DFT results

MoZn2 [Fd-3m]; r2SCAN; DOS at E_F 0.33 per eV per atom
NiCoSe2 [P-4m2]; r²SCAN+rVV10; DOS at E_F 0.57 per eV per atom
C20H12N4NiS8 [P-1]; r²SCAN+rVV10; DOS at E_F 0.11 per eV per atom
CoAlAm3S7 [P6_3]; r2SCAN; DOS at E_F 0.62 per eV per atom
Sc4C2TeS [P-6m2]; r2SCAN; DOS at E_F 0.18 per eV per atom
CePt2Ge2 [P4/nmm]; r2SCAN; DOS at E_F 0.59 per eV per atom
Hf10Si7 [P-31m]; r2SCAN; DOS at E_F 0.41 per eV per atom
Sr3Zn4Ge4 [Immm]; r2SCAN; DOS at E_F 0.19 per eV per atom
La3Ga2 [C2/c]; r2SCAN; DOS at E_F 0.56 per eV per atom
Hf3Ir2Au3 [P-62m]; r2SCAN; DOS at E_F 0.47 per eV per atom
Zn4GaAl5 [C2/m]; r2SCAN; DOS at E_F 0.37 per eV per atom
La3Zn4Si4 [Immm]; r2SCAN; DOS at E_F 0.33 per eV per atom
Hf2Te3Se [P-3m1]; r²SCAN+rVV10; DOS at E_F 0.072 per eV per atom
CaNiRhGa2 [I-4m2]; r2SCAN; DOS at E_F 0.40 per eV per atom
Nb2W3Mo3 [Immm]; r2SCAN; DOS at E_F 0.42 per eV per atom
Ta3Ni2Pt3 [Immm]; r2SCAN; DOS at E_F 0.80 per eV per atom
ZrCoIrIn [F-43m]; r2SCAN; DOS at E_F 0.31 per eV per atom
HfNiCuZn [F-43m]; r2SCAN; DOS at E_F 0.63 per eV per atom
Rb2UPuSe6 [Fm-3m]; r²SCAN+rVV10; DOS at E_F 0.31 per eV per atom
Hf2AuZn16 [R3m]; r2SCAN; DOS at E_F 0.21 per eV per atom
Y2Zn3Sn [Fmmm]; r2SCAN; DOS at E_F 0.55 per eV per atom
Y4SbTe3 [Cmmm]; r²SCAN+rVV10; DOS at E_F 0.48 per eV per atom
Sc3HfCo8 [R3m]; r2SCAN; DOS at E_F 0.96 per eV per atom
YZrW4 [F-43m]; r2SCAN; DOS at E_F 0.72 per eV per atom